CaCu₂Si (P6₃/mmc, no. 194), Pt-for-Cu substitution, 1 in every 16 substituted by r2SCAN meta-GGA => substitutional energy -1.24 eV